Computed values

1. methylated a-SiO2 slab modeling SiOCH, bearing 2.8 Si-CH3 groups and 1.4 OH groups per nm², reaction O-[C4H12NSi]* + RuCp2 → O-Ru(C5H5)* + [C4H12NSi]C5H5 (RuCp2 = bis(cyclopentadienyl)ruthenium) at a full inhibitor layer of bis(dimethylamino)dimethylsilane (bound by SiMe2(NMe2)2 + H* → SiC4H12N* + C2H7N; 0.7 per nm²), A = 1.45 nm², P = 10 Pa: transition-state theory on HSE06-D3(BJ)//r²SCAN+rVV10 (remark: not checked against measurements; a higher saddle may lie on the way; one patch of a glass that a learned potential made; the slab may have a lower form; with estimated vibrations) base-10 logarithm of the per-site net rate in s⁻¹ at 150 °C, assuming no competing reactions -38.6, base-10 logarithm of the per-site net rate in s⁻¹ at 250 °C, assuming no competing reactions -31.3, base-10 logarithm of the per-site net rate in s⁻¹ at 350 °C, assuming no competing reactions -26.3